Simulation summary

wz-ZnO(10-10) (bare, then O exchanged for 2 Cl, 1.5/nm²), recoil ejection of ZnCl from the surface, ZnCl (bridging ligands included) kicked normal to and out of the surface, 2 Zn-O, 1 Zn-Cl and 2 Cl-Zn bonds to the surface, Zn lying 2.85 Å below the top atom, 1.34 nm² lateral cell, 0 K; DFT-r2SCAN; pre-recoil average Bader net charge of the chlorine atoms bonded to it: -0.61 e; pre-recoil average Bader net charge of the oxygen atoms bonded to it: -1.27 e; pre-recoil average Bader net charge of the zinc atoms bonded to it: 1.25 e
unsupported 6-cation-layer (100) slab cleaved from ferroelectric o-HfO$_2$ (Pca21), polar axis [001], bare (1×2) slab, 2 Y on Hf sites and 1 oxygen vacancy per 51 Å², dopants in the 2nd cation layer; r2SCAN+rVV10 (remark: not checked against measurements); mean change on doping in the bond vectors of cation layer 1, counted from the face near the dopants: 0.41 Å; mean change on doping in the bond vectors of cation layer 2, counted from the face near the dopants: 0.33 Å; mean change on doping in the bond vectors of cation layer 3, counted from the face near the dopants: 0.11 Å; mean change on doping in the bond vectors of cation layer 4, counted from the face near the dopants: 0.03 Å; mean change on doping in the bond vectors of cation layer 5, counted from the face near the dopants: 0.01 Å; mean change on doping in the bond vectors of cation layer 6, counted from the face near the dopants: 0.00 Å
V_O–2F complex near the interface of a-ZrO$_2$ on a-Al$_2$O$_3$, in the amorphous Al$_2$O$_3$, 0.1 Å away from interface 1; HISS (remark: one site in one model; the defect moves or rebonds away from this site; includes a wider rearrangement of the stack; its depth differs with its charge; not checked against measurements); −ΔE for the capture of 2 free F atoms, with q = +1 before and after capture: 7.71 eV
reaction 3 MoO2Br2(g) + 4 SiH4(g) → Mo(s) + 2 MoOBr3(g) + 4 SiO(g) + 8 H2(g); RPBE//rev-vdW-DF2 (remark: this method missed its lab check, putting depositions too far uphill); electronic energy change of the reaction, ΔE: 6.22 eV; reaction Gibbs energy at 200 °C with all gaseous species at partial pressures of 1 bar: 1.45 eV; reaction Gibbs energy at 300 °C with all gaseous species at partial pressures of 1 bar: 0.53 eV; reaction Gibbs energy at 400 °C with all gaseous species at partial pressures of 1 bar: -0.40 eV
one Ar atom on free-standing graphene with a divacancy rebuilt as three pentagons and three heptagons; transition-state theory on RPBE-D3(0) on r2SCAN+rVV10 geometries (remark: not checked against measurements; bonds of the sheet break open; the path crosses beside the opening; rough, by a factor of ten or more; no tunnelling); base-10 logarithm of the membrane-crossing rate per opening in s⁻¹ from the gas phase at 1 bar and 25 °C: -340.1; base-10 logarithm of the membrane-crossing rate per opening in s⁻¹ from the gas phase at 1 bar and 400 °C: -147.7
amorphous In-Zn-O with In:Zn = 2:1, In atom (bonded to 5 O; to 6 O without the defect; 2.73 Å from the defect) at an O vacancy holding two H (charge +2; as one H on metal and a hydroxyl; the missing O was bonded to 4 In; nearest metals In at 2.1 Å, In at 2.3 Å, In at 2.3 Å, In at 2.7 Å and Zn at 3.7 Å); HSE06 on r2SCAN geometries (remark: such values missed their lab check, which had only other elements; a learned potential made the glass); indium-115 quadrupolar coupling C_Q: -126 MHz
bare GaAs(110), reaction Te (adatom) + As (top layer) → Te (top layer) + As (adatom) (incorporation of an adatom), 1.35 nm² slab cell; rev-vdW-DF2//r2SCAN+rVV10 (remark: not checked against measurements); energy of incorporation, negative when favorable: 0.07 eV
bare GaN(10-10), F atom (bonded to Mo, and to Ga of the surface; F-Mo 2.11 Å, F-surface Ga 2.04 Å; one of 2 alike) of intact adsorbed MoF6, coverage 1.01 per nm²; r2SCAN ΔSCF on r2SCAN+rVV10 geometries (remark: not checked against measurements); F 1s XPS chemical shift referenced to the F atom bonded to Mo in the free MoF$_6$ molecule: -3.59 eV; F 1s CLS in the initial-state approximation, relative to F bonded to Mo in isolated MoF$_6$ molecules: -2.01 eV; final-state contribution to the F 1s core-level shift relative to F bonded to Mo in gas-phase MoF$_6$: -1.58 eV
gas-phase oxidative addition RhCp(CO) + H2S → RhHCp(SH)(CO); r2SCAN-D4//ωB97X-D3(BJ) (remark: the same calculation in ωB97M-V missed its lab check on transition metals' reaction enthalpies); molar reaction enthalpy Δ$_r$H at T = 298 K: -170.0 kJ/mol
HfO$_2$ (polar orthorhombic, No. 29) doped with La and V on 6.25% and 6.25% of the cation sites respectively, no applied stress, one SQS realization with cell contents Hf$_{28}$La$_2$V$_2$O$_{64}$; r2SCAN+rVV10 (remark: not checked against measurements); a: 5.290 Å; lattice constant b: 5.044 Å; lattice constant c: 5.085 Å
amorphous In-Ga-Zn oxide (In:Ga:Zn = 4:1:1), In atom (neighbours O at 2.07, 2.14, 2.19, 2.25, 2.29, 2.37 and 2.55 Å; nearest metal In at 3.02 Å), defect-free, quenched sample 7; HSE06 ΔSCF on r2SCAN geometries (remark: not checked against measurements; a learned potential made the glass); In 3d chemical shift in binding energy, referenced to the average of all In sites in the defect-free film: -0.09 eV
amorphous In-Zn-O with In:Zn = 1:1, Zn atom (bonded to 4 O; 3.75 Å from the defect) at interstitial H (charge -1; as H on metal; nearest metals Zn at 1.7 Å, Zn at 1.8 Å, Zn at 2.8 Å, Zn at 3.1 Å and In at 3.5 Å); DFT-r2SCAN (remark: not checked against measurements; a learned potential made the glass; usually not the lowest form at this charge; without the cell's charged background, about 0.2 eV higher per unit of positive charge; with the core hole its sign may differ); Zn 1s binding energy shift in the initial-state approximation, relative to the Zn mean in the pristine film: -0.07 eV; initial-state zinc 1s core-electron binding energy minus that of the same atom without the defect: 0.04 eV
silicon carbide (SiC) in P6$_3$mc, Ta substituting for Si at the Si core of an intrinsic (vacancy-type) Frank partial, polytype 4H, Burgers vector b = 1/4[0001], line sense ⟨11-20⟩, fault lying in (0001), best core structure located, defects 12.3 Å apart along the core; DFT-r2SCAN (remark: this method missed its lab check in Si); binding energy to the dislocation in charge state +1 (positive = attractive): 1.26 eV; binding energy to the dislocation in charge state 0 (positive = attractive): 1.95 eV
MgO in Fm-3m, Ga on Mg's site next to a vacancy of O, charge 0, spin 1/2, about C4v symmetry, nucleus: Mg with 5 O at 2.06 to 2.11 Å, 2.86 Å from the atom with the most spin, mean of 4 alike; DD-PBE0 on HSE06 geometries (remark: the isotropic part lacks core polarization); isotropic part of the ²⁵Mg hyperfine tensor: -6.36 MHz; b(²⁵Mg) = (A∥ − a)/2: -0.75 MHz
bare WC(0001), ending in W, ordered monolayer of the phosphonic acid C6H7O3P (R-PO(OH)2 → RPO3H* + ½ H2, R = phenyl), packing density 3.42 molecules/nm², 1 per supercell; rev-vdW-DF2; mean molecule–substrate bond count: 3 per molecule; avg. bond length, adsorbate O to substrate W: 2.25 Å
(101) surface of α-cristobalite SiO$_2$ with a single-silanol density of 4.9 nm⁻², etch step (*CH2)SiF(CH3)2 + HF(g) + NH3(g) → *CH3 + NH3(g) + SiF2(CH3)2(g) (HF breaking the last Si-C back bond, with NH3 as the proton's relay), periodic slab with a lateral area of 1.63 nm²; transition-state theory on HSE06-D3(BJ)//r2SCAN+rVV10 with a ωB97M-V cluster correction (remark: r2SCAN+rVV10 missed its lab check on barriers; a higher saddle may lie on the way); log₁₀ of the surface reaction rate constant k (s⁻¹) from the adsorbed state at 25 °C: -15.2; log₁₀ of the surface reaction rate constant k (s⁻¹) from the adsorbed state at 250 °C: -3.3; log₁₀ of the surface reaction rate constant k (s⁻¹) from the adsorbed state at 600 °C: 2.9
m-zirconium dioxide, Sc on the Zr site adjacent to Sc on the Zr site, charge -1, spin 1/2, about C1 symmetry, nucleus: O with 2 Zr at 2.04 to 2.13 Å and 1 Sc at 2.06 Å, 2.84 Å from the atom with the most spin; PBEsol on HSE06 geometries (remark: this charge is never the stable one); ¹⁷O Fermi contact term: -4.78 MHz; ¹⁷O dipolar hyperfine coupling T (A∥ = a$_{iso}$ + 2T): -10.8 MHz; eQV_zz/h at the ¹⁷O nucleus: -1.32 MHz; integrated spin magnetization in the atom's Voronoi volume: 0.070 electrons
O-substituted BAs (F-43m, 1.56% O occupancy on the As site, 5.7×10²⁰ cm⁻³), neutral dopants in a periodic supercell, undoped r2SCAN lattice parameters, C$_{2v}$ site symmetry, without SOC; DFT-r2SCAN (remark: not checked against measurements; another form is close in energy, and other methods may prefer it); calculated lowest majority-spin in-gap impurity band centre, E − E$_{VBM}$: 0.13 eV; calculated bottom of the lowest-lying majority-spin impurity band within the bandgap, relative to the VBM: 0.04 eV; calculated top of the lowest majority-spin impurity band in the gap above the valence band edge: 0.22 eV; occupation of the lowest in-gap majority-spin impurity band: 100 %; O character of the lowest majority spin in-gap impurity band: 5 %; O neighbor projection of the lowest majority-spin in-gap impurity band: 42 %
Mg in P63/mmc, cleavage on the (10-10) plane, cut between atomic planes 1.83 Å apart; DFT-r2SCAN; tensile stress across the cleavage plane when rigidly opened by 0.15 Å: 3.66 GPa; tensile stress across the cleavage plane when rigidly opened by 0.3 Å: 6.03 GPa; tensile stress across the cleavage plane when rigidly opened by 0.45 Å: 7.44 GPa; tensile stress across the cleavage plane when rigidly opened by 0.6 Å: 8.11 GPa; tensile stress across the cleavage plane when rigidly opened by 0.7 Å: 8.22 GPa; tensile stress across the cleavage plane when rigidly opened by 0.8 Å: 8.12 GPa
the reaction TiI4* → TiI3* + I* on Al-terminated γ-TiAl(110) precovered with 8.8 CH3 per nm², 1.37 nm² cell; harmonic transition-state theory on rev-vdW-DF2 (remark: this method missed its lab check on clean surfaces' barriers; the layer has a lower arrangement that the search missed; the surface itself rearranges; counts from the reactant's rearranged layer; the search may have missed a lower arrangement of the layer; may include a further rebuilding of the surface; the layer is metastable; any barrier to entering the layer is left out; may be too fast, as any rise to the separated fragments isn't counted; DFT didn't follow the whole path); log10 of the reactive sticking probability at 300 °C, assuming no blocking by the layer: -3.3
antimony(III) telluride (Sb$_2$Te$_3$), PKA on the Te sublattice, tetradymite structure, 3 bonded Sb neighbours, 140-atom simulation cell, 0 K, lattice from r2SCAN+rVV10, PKA velocity along [0.68 -1 0.32 0.05], misaligned 28° from the nearest bond direction, straight-line closest approach 1.2 Å to the Te atom 4.1 Å downstream, single MD trajectory after a 18.8 eV recoil; PBEsol on r2SCAN geometries (remark: not checked against measurements); stored energy of the relaxed damage: 2.89 eV
gaseous ZnCl2(PH3), name: dichloro(phosphine)zinc; G0W0@ωB97X-D3(BJ)//ωB97X-D3(BJ); binding energy of occupied level 1, counted from the highest, with levels of like energy grouped: 10.6 eV
an extra Au atom in amorphous HfO2, charge +3, Fermi level at mid-gap, mean over cells' lowest sites; DD-PBE0 on r2SCAN geometries (remark: not checked against measurements; a learned potential made the glass; the glass settled further in some cells); incorporation energy relative to an isolated Au atom: 2.12 eV
PZT 50/50 (Pb$_2$ZrTiO$_6$) in R3m, Ar interstitial; DFT-HSE06 (remark: this charge state isn't settled); d$_{NN}$(Ar–O) at q = 0: 2.47 Å